Calculated properties

hybrid DFT (HSE06) run on corundum-type Ga₂O₃, Na_Ga center (remark: a further charge may be stable) finished: highest stable charge state = 4 e, lower end of the stable charge-state range = -2 e
r²SCAN with HSE06 band edges run on beta-Si₃N₄, B_Si center (remark: this method missed its lab check on levels) finished: ZPL position for electron capture by a center of charge 0 = 4.73 eV, lattice reorganization energy λ (e⁻ capture, initial q = 0) = 0.81 eV, average vibrational quantum for electron capture by a centre of charge 0 = 93 meV, lower-bound Huang-Rhys factor for capture of an electron by the defect with charge 0 = 8.6, classical nonradiative multiphonon (NMP) barrier for electron capture in charge state 0 = 4.79 eV, luminescence band width at room temperature for capture of an electron by the defect with charge 0 = 0.66 eV
r²SCAN-D4//ωB97X-D3(BJ) run on product complex of the gas-phase abstraction NbH3Cp2 + OH → NbH2Cp2 + H2O, doublet (remark: not checked against measurements) finished: relative enthalpy at 298 K (vs. separated reactants) = -249.4 kJ/mol
r²SCAN+rVV10 run on α-cristobalite SiO2(101) with 4.9 single silanols per nm², etch step (*CH2)(*O)2SiF + HCl(g) → (*CH2)(*O)SiClF + *OH (HCl breaking the Si-O back bond; CH2 in place of one of the site's O neighbours), 1.63 nm² cell finished: change in outward dipole moment per cell from the initial surface to the adsorbed products = 0.03 e Å
DFT (r2SCAN) run on P at the Cu(111)/TiN(111) coincidence interface with N-terminated TiN, most stable site, one solute atom per 0.66 nm², matched at 4:3 surface cells, rotated by 30°, TiN strained by -2.4% and -2.4% (remark: an idealized interface, with no sites tried inside the TiN) finished: smallest P-N spacing around the P solute = 1.72 Å, P solute charge from Bader analysis = 0.30 e, P solute Voronoi volume = 10.2 Å^3
DFT (r2SCAN) run on Σ17(223)[11̄0] STGB in fcc Au finished: minimum Au–Au separation = 2.79 Å
rev-vdW-DF2//r²SCAN+rVV10 run on Si(100) slab with Cl surface coverage of 5.1 atoms per square nanometre, built from the bare p(2×2) surface with buckled dimers, removal of one surface atom as SiCl4(g), 1.18 nm² cell (remark: not checked against measurements; an upper bound) finished: energy cost of removal at the easiest site found, with any ligands abstracted from the surface = 5.34 eV
DFT (r2SCAN) run on substitutional Cl on the Al sublattice at the Σ3 (112)/[11̄0] STGB in L1_2 Al₃Sc, substituting on the most open Al site, one solute atom per 1.64 nm² (remark: not checked against measurements) finished: segregation energy E_seg (zero: solute substituting in bulk Al₃Sc, negative: bound) = -1.27 eV
PBE0-D3(BJ)//ωB97X-D3(BJ) run on insertion reaction SiBr₄ + SiCl₂ → SiBr₃SiBrCl₂ in the gas phase finished: enthalpy change from reactants to products at 298 K = -169.8 kJ/mol
RPBE + transition-state theory with r²SCAN vibrations run on Rh2 Si1 in Pnma, #62, V_RhV_Si (remark: the same calculation in r2SCAN missed its lab check on diffusion in compounds; a lower path may exist) finished: log10 of the defect diffusion coefficient along the b axis in cm²/s at 300 °C = -10.8
hybrid DFT (HSE06) run on regular As-As bond with added F near the interface of Al2O3 on As-terminated In0.5Ga0.5As(001), 1.2 Å into the In0.5Ga0.5As from interface 1, the upper As-terminated (001) face of In0.5Ga0.5As against Al2O3 (remark: one site in one model; shallow levels aren't counted; the passivant doesn't stay bonded at the defect; includes a wider rearrangement of the stack) finished: lowest-energy charge state over the entire In₀.₅Ga₀.₅As bandgap = -1 e
LAK on r²SCAN geometries run on amorphous multicomponent oxide with In, Ga and Zn cations in a mole ratio of 5:1:3, In atom (bonded to 5 O; 3.35 Å from the defect) at an O vacancy holding one H (charge -1; as H on metal; the missing O was bonded to 3 In and 1 Zn; nearest metals In at 1.7 Å, Zn at 2.1 Å, In at 2.5 Å, In at 2.6 Å and In at 3.4 Å) (remark: such values missed their lab check, which had only other elements; a learned potential made the glass; it may ionize in a larger cell; metals trap two of the electrons, and in HSE06 such forms are almost never as stable as charge +1) finished: ¹¹⁵In quadrupolar coupling constant C_Q = -127 MHz
DFT (r2SCAN) run on amorphous In-Ga-Zn oxide (In:Ga:Zn = 1:1:2), Zn atom (bonded to 4 O; 2.86 Å from the defect) at interstitial H (charge -1; as H on metal; nearest metals Zn at 1.8 Å, In at 1.9 Å, Zn at 2.9 Å, Ga at 3.0 Å and Zn at 3.2 Å) (remark: such values missed their lab check; a learned potential made the glass; usually not the lowest form at this charge) finished: ⁶⁷Zn quadrupole coupling constant (C_Q) = -22.5 MHz, quadrupolar asymmetry parameter ηQ = 0.57
r²SCAN+rVV10 run on centrosymmetric orthorhombic (Pbcn) HfO₂ with Ce dopants on 6.25% of the metal sites, clamped to the polar phase's (001) plane at -3% biaxial strain, in its own lowest orientation, one quasi-random Hf30Ce2O64 cell (remark: not checked against measurements) finished: computed band gap (counting any defect levels) = 2.57 eV
HSE06 on r²SCAN+rVV10 geometries run on polar Pca2₁ phase of Hf₀.₅Zr₀.₅O₂ with 12.5 cat.% Ga and 12.5 cat.% Ta, stress-free, one quasi-random Hf12Zr12Ga4Ta4O64 cell (remark: not checked against measurements) finished: computed band gap (counting any defect levels) = 5.18 eV
DFT-PBEsol run on Nb, V_Nb–Ga_Nb pair, in the lowest form on its migration path (remark: this method missed its lab check) finished: lowest principal value of the force dipole tensor (positive when it dilates the crystal) = -13.8 eV, second-largest principal component of the elastic dipole tensor (positive if the defect expands the lattice) = -13.8 eV, largest eigenvalue of the defect force-dipole tensor (positive when the defect expands the lattice) = -10.5 eV
LAK on r²SCAN geometries run on amorphous In-Ga-Zn oxide (In:Ga:Zn = 4:1:1), In atom (bonded to 6 O at 2.11 to 2.34 Å), defect-free, quenched sample 3 (remark: such values missed their lab check, which had only other elements; a learned potential made the glass) finished: ¹¹⁵In quadrupolar coupling constant C_Q = -205 MHz
r²SCAN-D4/SMD//B3LYP-D4 with no outer waters run on aqueous conversion of [Cu(CH4N2S)(H2O)5]²⁺ (octahedral, doublet, ligand bound by 1 S) to [Cu(CH4N2S)(H2O)4]²⁺ (square pyramidal, doublet, ligand bound by 1 S), balanced by liquid water; ligand, in any protonation state: thiourea (remark: not checked against measurements; a structure keeps a stray imaginary mode) finished: standard-state Gibbs free energy change (25 °C) = -2.8 kJ/mol
HSE06 on r²SCAN geometries run on amorphous InGaZnO4, Ga atom (bonded to 4 O; 3.79 Å from the defect) at an O vacancy holding two H (charge 0; as two H on metals; the missing O was bonded to 1 In, 1 Ga and 1 Zn; nearest metals Ga at 1.9 Å, Zn at 2.3 Å, In at 2.5 Å, Ga at 2.8 Å and Ga at 3.1 Å) (remark: such values missed their lab check; a learned potential made the glass; includes a lasting rearrangement of the glass) finished: ⁷¹Ga C_Q = 32.1 MHz
DFT (r2SCAN) run on Rh in Fm3̄m, #225, in shear on (001) along [100], other stresses relaxed finished: relative change in shear-plane spacing at 15.8% shear strain = 3.9 %, relative change in shear-plane spacing at 17.5% shear strain = 4.7 %
optB88-vdW//r²SCAN+rVV10 run on amorphous Al2O3 with 7.2 OH per nm², reaction O-H* + CoCp2 → O-Co(C5H5)* + CpH (CoCp2 = bis(cyclopentadienyl)cobalt), 1.11 nm² cell (remark: r2SCAN+rVV10 missed its lab check on barriers; a spin crossing wasn't calculated; one patch of a glass that a learned potential made; the slab has a lower form) finished: activation barrier from the adsorbed state = 1.30 eV, ETS relative to the separated reactants = 0.28 eV
RPBE//rev-vdW-DF2 run on elementary step *EtCp → *cyclo[C(CHCH₃)CHCHCHCH] + *H over Ir(211) (remark: the barrier may be too low, as DFT didn't follow the whole path) finished: barrier height from the adsorbed reactant to the transition state = 0.46 eV
optB88-vdW//rev-vdW-DF2 run on reaction Ru(chd)(CO)* → Ru(CO)* + chd* on Ru(10-11), chd: 1,3-cyclohexadiene (remark: this method puts whole depositions too far uphill) finished: reaction energy at infinite separation of the adsorbed species = 0.07 eV
hybrid DFT (HSE06) run on 4H-SiC in P63mc, O on C's site next to a vacancy of C, in its lowest form at each charge (remark: not checked against measurements) finished: thermodynamic transition level ε(+2/+1) relative to the valence band maximum at a hydrostatic volumetric strain of -1.5% = 1.326 eV, thermodynamic transition level ε(+2/+1) relative to the valence band maximum at a hydrostatic volumetric strain of +1.5% = 1.357 eV, (+2/+1) charge transition level above the VBM at -2% biaxial strain in the (001) plane = 1.294 eV, (+2/+1) charge transition level above the VBM at +2% biaxial strain in the (001) plane = 1.259 eV, (+2/+1) charge transition level above the VBM at -1% strain under uniaxial stress along [100], most favorable defect orientation = 1.233 eV, (+2/+1) charge transition level above the VBM at +1% strain under uniaxial stress along [100], most favorable defect orientation = 1.231 eV